Task: estimate the HSE06 on r²SCAN+rVV10 geometries result for Hf0.5Zr0.5O2:Ca (Pca2₁, 3.12% cation-site substitution, 1.56% of O sites vacant for charge balance) (stress-free, one quasi-random Zr16Hf15CaO63 cell, uniform polarization reversal with oxygen crossing the cation planes, through Pbcm) (remark: not checked against measurements).
Answer: switching barrier 179.5 meV per formula unit

Task: estimate the LDA result for wurtzite AlN alloyed with Gd at 16.7% of the cation sites ((0001) film at +1% biaxial strain, one quasi-random Al40Gd8N48 cell, uniform polarization reversal through the layered hexagonal structure) (remark: the same calculation in r2SCAN+rVV10 missed its lab check; real films switch at far lower fields).
Answer: intrinsic coercive field from the path's steepest slope (forward) 29.1 MV/cm and intrinsic coercive field from the path's steepest slope (backward) 28.6 MV/cm

Q: What does PBEsol ΔSCF on r²SCAN+rVV10 geometries give for a Br atom (bonded to H, and to Hf of the surface; donating an H bond to O) of intact adsorbed HBr on hydroxylated monoclinic HfO2(-111) surface (2.3 terminal OH/nm², 2.3 bridging OH/nm²) (coverage 0.76 per nm²) (remark: not checked against measurements; at best metastable, as a reacted form is lower)?
A: The core-level Br 3d5/2 binding-energy shift (relative to Br bonded to H in gaseous HBr) is -2.38 eV.

Q: What does r²SCAN-D4//ωB97X-D3(BJ) give for gaseous CHF2CF2 (name: 1,1,2,2-tetrafluoroethyl radical)?
A: The adiabatic ionization energy is 8.98 eV.

Q: What does transition-state theory on r²SCAN+rVV10 give for bis(ethylcyclopentadienyl)ruthenium adsorbed on SiC (4H polytype, (0001) surface, one OH bound to each top Si) (0.98 nm² cell) (remark: not checked against measurements; on the hexagonally stacked one of this polytype's two terraces)?
A: The Arrhenius activation energy of molecular desorption (250 °C) is 0.68 eV, the log10 of the prefactor of molecular desorption in s⁻¹ (250 °C) is 17.5, the log10 of the rate constant of molecular desorption in s⁻¹ (150 °C) is 9.4, the log10 of the rate constant of molecular desorption in s⁻¹ (250 °C) is 10.9, the log10 of the rate constant of molecular desorption in s⁻¹ (350 °C) is 12.0 and the log10 of the rate constant of molecular desorption in s⁻¹ (450 °C) is 12.7.

Q: What does r²SCAN ΔSCF on r²SCAN+rVV10 geometries give for a surface Ru atom (bonded to 9 Ru, and to C of the adsorbate; level with the adsorbate-free surface's top heavy atom; one of 3 alike) beside intact adsorbed aniline on bare Ru(0001) surface (coverage 0.99 per nm²) (remark: its lab check passed, but had no case like this)?
A: The core-level Ru 3d5/2 binding energy (from the Fermi level, calibrated to one measured line) is 279.73 eV, the core-level Ru 3d5/2 binding-energy shift (relative to the substrate's own line) is -0.27 eV, the initial-state part of the Ru 3d5/2 shift (relative to the substrate's own line) is -0.26 eV and the final-state (screening) part of the Ru 3d5/2 shift (relative to the substrate's own line) is -0.01 eV.

Q: What does rev-vdW-DF2 give for an ordered monolayer of the thiol C12H26S (R-SH → RS* + H*, R = dodecyl, H* on a surface anion) on bare wurtzite ZnO(10-10) (3.98 molecules per nm², 2 per cell) (remark: this kind of calculation missed its lab check; such tilts were far too large)?
A: The mean tilt of the tails from the surface normal is 46.5 degrees.

Task: estimate the r²SCAN+rVV10 result for wurtzite AlN with Sc on 8.33% of the cation sites ((0001) film at +2% biaxial strain, one quasi-random Al44Sc4N48 cell) (remark: this method missed its lab check).
Answer: optical permittivity perpendicular to c 4.44 and optical permittivity along c 4.63

Task: estimate the ωB97M-V//ωB97X-D3(BJ) result for I atom elimination from CHI2 upon gas-phase electron capture to leave the CHI⁻ anion (remark: not checked against measurements).
Answer: thermochemical threshold energy at 0 K 0.71 eV

Q: What does harmonic transition-state theory on r²SCAN+rVV10//rev-vdW-DF2 give for the reaction MoO2Br2* → MoO2Br* + Br* on Si-terminated tetragonal MoSi2(112) precovered with 12.1 O per nm² (1.24 nm² cell) (remark: the same calculation in rev-vdW-DF2 missed its lab check on clean surfaces' barriers; the surface itself rearranges; the layer has a lower arrangement that the search missed; the layer rearranges into a higher form than its reference, and a lower one may exist; may include a further rebuilding of the surface)?
A: The log10 of the backward rate constant in s⁻¹ (300 °C, per site at unit coverages) is -2.3.

Q: What does PBEsol give for rock-salt MgO with 4 Be for Mg in 16 formula units (one quasi-random cell, (111) film at -2% biaxial strain, space group P1, pseudocubic axes a ≤ b ≤ c) (remark: the same calculation in r2SCAN+rVV10 missed its lab check; for one orientation of the dopants; r2SCAN+rVV10 missed a lab check of how strain shifts anatase's soft mode)?
A: The soft-mode frequency along a is 404 cm-1, the soft-mode frequency along b is 404 cm-1, the soft-mode frequency along c is 417 cm-1, the soft-mode share of the ionic permittivity along a is 0.08, the soft-mode share of the ionic permittivity along b is 0.16 and the soft-mode share of the ionic permittivity along c is 0.13.

Q: What does r²SCAN ΔSCF on r²SCAN+rVV10 geometries give for a Mg atom (bonded to 2 C, and to 2 O of the surface) of intact adsorbed MgCp2 on bare amorphous InGaZnO4 substrate (coverage 0.86 per nm²) (remark: its lab check passed, but had no case like this; one small patch, and a learned potential made the glass; partly dissociated, with a bond stretched by over 18%; its calibration, in a metal, may not carry over; at best metastable, as a reacted form is lower)?
A: The core-level Mg 2p3/2 binding energy (from the vacuum level of the adsorbate-free surface, calibrated to one measured line) is 56.20 eV.

Task: estimate the r²SCAN-D4/SMD//B3LYP-D4 result for Si-Br cleavage by H2O(l) in SiH3-Br (3 further explicit waters, in pure water, associative path) (remark: this method missed its lab check; rough, as its top isn't a saddle).
Answer: Gibbs energy barrier at 25 °C (largest rise from the reactants or any minimum reached first) 20.6 kJ/mol and log10 of the Eyring rate per bond in s⁻¹ (25 °C, in pure water) 9.2

Task: estimate the r²SCAN on HSE06 geometries result for manganese on the indium site (Mn(In)) in bixbyite indium(III) oxide (charge +1, spin 3/2, on the In site with 6 O at a mean 2.18 Å, about S6 symmetry, nucleus: O with 4 In at 2.12 to 2.24 Å, 4.06 Å from the atom with the most spin, mean of 6 alike).
Answer: quadrupole coupling eQVzz/h of ¹⁷O -1.25 MHz and net spin on the atom (in its Voronoi cell) 0.006 electrons

Task: estimate the r2SCAN result for a free-standing 1.75 nm thick (0001) film of MoP in P-6m2 (11 atomic layers, both faces Mo-terminated, with 5.5 O atoms/nm² adsorbed in an ordered layer on the top face, 300 K, current along [1-100]) (remark: not checked against measurements).
Answer: ballistic conductance per width 11.8 G₀/nm, ballistic conductance per cross-sectional area 0.525 ×10¹⁵ S/m², ratio to the bulk's ballistic conductance per area 0.884, ratio to the bulk's conductivity (at the same constant relaxation time) 0.581 and ratio to the clean film's ballistic conductance (along the same crystal direction) 0.931

Task: estimate the r2SCAN result for an H atom (of a hydroxyl; nearest O at 0.980 and 1.80 Å; its O has In at 2.09 Å (which has 5 O), In at 2.17 Å (6 O)) at interstitial H (charge +1; as a hydroxyl; nearest metals Zn at 2.3 Å, In at 2.6 Å, In at 2.8 Å, In at 2.9 Å and Zn at 3.2 Å) in amorphous indium zinc oxide with an atomic In:Zn ratio of 1:2 (remark: such values missed their lab check, which had only other elements; a learned potential made the glass).
Answer: quadrupole coupling C_Q of ²H 0.243 MHz and field-gradient asymmetry η 0.10

Task: estimate the r2SCAN result for an O atom (neighbours In at 2.12 Å (which has 5 O), In at 2.24 Å (6 O), In at 2.26 Å (5 O), In at 2.30 Å (6 O); 6.18 Å from the defect) at an O vacancy holding one H (charge 0; as H on metal; the missing O was bonded to 2 In and 2 Zn; nearest metals In at 2.0 Å, Zn at 2.1 Å, In at 2.2 Å, Zn at 2.3 Å and Zn at 3.0 Å) in amorphous indium zinc oxide with an atomic In:Zn ratio of 1:1 (remark: a learned potential made the glass; it may ionize in a larger cell; this form is never the stable one in HSE06).
Answer: net s spin on the atom (in its PAW sphere) 0.006 electrons and net p spin on the atom (in its PAW sphere) 0.059 electrons

Q: What does r²SCAN on r²SCAN+rVV10 geometries give for one NH3 molecule in amorphous SiCN:H with a hydrogen content of 39 at.% (simulation cell Si36N22C28H54) (at one cell's bottleneck, in a ring of 13 Si, 10 C and 3 N atoms, centred 1.84 Å from the nearest atom of the undisturbed glass, closest contact H to H 2.01 Å) (remark: not checked against measurements; the glass is a bond-switching model)?
A: The barrier to permeation (highest point of the easiest path through the glass, relative to the free gas) is 0.58 eV and the barrier to diffusion (highest point of the easiest path through the glass, relative to the lowest site) is 0.88 eV.

Task: estimate the PBEsol ΔSCF on r²SCAN+rVV10 geometries result for an I atom (bonded to Hf; I-Hf 2.82 Å; one of 2 alike) of intact adsorbed HfI4 on a-SiO2 (4.1 OH/nm²) (coverage 0.69 per nm²) (remark: its lab check passed, but had no case like this; one small patch, and a learned potential made the glass; the surface is metastable, as it has a lower form).
Answer: core-level I 3d5/2 binding energy (from the vacuum level of the adsorbate-free surface, calibrated to one measured line) 624.21 eV

Q: What does LAK on r²SCAN geometries give for 3C-SiC (F-43m) with Sb on 1.56% of the Si sites (7.6×10²⁰ cm⁻³) (periodic array of neutral dopants, at the undoped r2SCAN lattice, no spin-orbit coupling) (remark: the same calculation in HSE06 missed its lab check)?
A: The optical effective mass (undoped host with as many electrons in rigid bands) is 0.352 m_e and the unscreened plasma energy (undoped host with as many electrons in rigid bands) is 1.72 eV.

Q: What does HSE06 ΔSCF on r²SCAN geometries give for tin on the indium site (Sn(In)) in CuAu-I ordered GaInAs2 in P-4m2 (In and Ga in alternate (001) planes (the real alloy is mostly random), charge +1, atom: Ga with 4 As at 2.47 to 2.52 Å, 4.2 Å from the defect) (remark: such values missed their lab check, which had only other elements; one k-point can split like atoms by about 0.3 eV)?
A: The core-level Ga 2p binding-energy shift (relative to the perfect crystal) is 0.25 eV.

Q: What does harmonic transition-state theory on optB88-vdW//rev-vdW-DF2 give for the surface reaction CH3C(O)2CHC(CH3)O* + O* ⟶ CH3C(O)2CHC(CH2)O* + OH* on the Rh(211) slab (remark: the same calculation in rev-vdW-DF2 missed its lab check on barriers)?
A: The log10 of the forward rate constant in s⁻¹ (200 °C, per site at unit coverages) is 2.8, the log10 of the forward rate constant in s⁻¹ (300 °C, per site at unit coverages) is 4.4, the log10 of the forward rate constant in s⁻¹ (400 °C, per site at unit coverages) is 5.6 and the log10 of the backward rate constant in s⁻¹ (300 °C, per site at unit coverages) is 0.2.

Task: estimate the harmonic transition-state theory on r²SCAN+rVV10//rev-vdW-DF2 result for the reaction MoCp(CO)2(NO)* + O* → Mo(CO)2(NO)* + cyclo[CH(O)CHCHCHCH]* on Mo(321) (remark: the same calculation in rev-vdW-DF2 missed its lab check on barriers; only an estimate, as no saddle converged).
Answer: log10 of the forward rate constant in s⁻¹ (200 °C, per site at unit coverages) -54.6, log10 of the forward rate constant in s⁻¹ (300 °C, per site at unit coverages) -42.3, log10 of the forward rate constant in s⁻¹ (400 °C, per site at unit coverages) -33.7 and log10 of the backward rate constant in s⁻¹ (300 °C, per site at unit coverages) -33.0

Q: What does RPBE on rescaled rev-vdW-DF2 geometries give for B in place of one W atom 2.2 Å below the W(110) surface (B relaxes off the site) (remark: the same calculation in rev-vdW-DF2 missed its lab check on pure metals)?
A: The substitution energy (B taken from gaseous BH3 minus 3/2 H2, W returned to solid W) is 1.66 eV and the segregation energy (from the like site 4.4 Å deep, negative if this site is favored) is -0.06 eV.

Task: estimate the r2SCAN result for the +2 charge state of a peroxide created by self-trapping of holes in a-In-Zn-O (In-to-Zn ratio of 5 to 1) (on atoms within a few Å of an O site at the top of the valence band, originally bonded to Zn at 1.87 Å, Zn at 1.88 Å, In at 2.07 Å) (remark: a learned potential made the glass; not checked against measurements, and a related check on crystals missed; a single hole may be bound too weakly; one site in one model; the holes would rather be in the valence band).
Answer: effective correlation energy U 0.14 eV

Task: estimate the HSE06 (partly with r²SCAN force constants) + T-matrix and Boltzmann transport result for lithium on a lattice site (Li(Si)) in silicon (charge -1, 2 unpaired electrons, no free-carrier scattering, 1e20 defects/cm³) (remark: the same calculation in r2SCAN missed its lab check on dopants that give free carriers; leaves out scattering by the defect's spin or reorientation; rough, as its electronic state depends on the k-points; rough, as an atom is too loosely held to be harmonic).
Answer: mean phonon-defect scattering rate from the force-constant change alone (1 THz) 11 ns⁻¹, mean phonon-defect scattering rate from the force-constant change alone (1.5 THz) 7.3 ns⁻¹, mean phonon-defect scattering rate from the force-constant change alone (2 THz) 40 ns⁻¹, mean phonon-defect scattering rate from the force-constant change alone (3 THz) 280 ns⁻¹, mean phonon-defect scattering rate from the force-constant change alone (4 THz) 150 ns⁻¹ and mean phonon-defect scattering rate from the force-constant change alone (6 THz) 180 ns⁻¹

Q: What does ωB97M-V//ωB97X-D3(BJ) give for gaseous PbBr (name: lead monobromide) (remark: not checked against measurements)?
A: The vertical ionization energy is 7.41 eV, the adiabatic ionization energy is 7.34 eV, the vertical electron affinity is 1.08 eV, the adiabatic electron affinity is 1.25 eV and the anion vertical detachment energy is 1.31 eV.

Task: estimate the r²SCAN+rVV10 result for aluminum and niobium co-doped tetragonal-phase HfO2 (P42/nmc), at 6.25% and 6.25% of cation sites, respectively (stress-free, one quasi-random Hf28Al2Nb2O64 cell) (remark: the tetragonal cell is distorted, and is tetragonal only on average; the cell is held, and may deform if free).
Answer: mean Born effective charge of Al 3.25 e, mean Born effective charge of Hf 5.17 e, mean Born effective charge of Nb 6.05 e and mean Born effective charge of O -2.55 e

Q: What does PBE0-D3(BJ)//ωB97X-D3(BJ) give for the gas-phase dissociative ionization e⁻ + CdF → Cd⁺ + F + 2 e⁻ (remark: not checked against measurements)?
A: The thermochemical threshold energy at 0 K is 11.28 eV.

Q: What does RPBE//rev-vdW-DF2 give for adsorbed NiCl2 + adsorbed H → adsorbed NiCl + adsorbed HCl on Si-terminated NiSi2(111) (remark: this method puts whole depositions too far uphill)?
A: The reaction energy (each species adsorbed separately) is 0.27 eV.

Task: estimate the binary-encounter-Bethe (BEB) theory on Hartree-Fock orbitals with an ωB97M-V threshold result for gaseous NbOCl3 (name: trichlorooxoniobium) (remark: not checked against measurements; Hartree-Fock's electronic state may differ from DFT's).
Answer: total electron-impact ionization cross section at 200 eV 10.4 Å², total electron-impact ionization cross section at 500 eV 6.18 Å² and total electron-impact ionization cross section at 1000 eV 3.76 Å²

Task: estimate the ωB97X-D3(BJ) (ωB97X-V for some structures) result for the product complex of the gas-phase ligand exchange WOF4 + AlH3 → WH(O)F3 + AlH2F (singlet).
Answer: entropy at 298 K and 1 bar relative to the separated reactants -140.9 J/(mol K)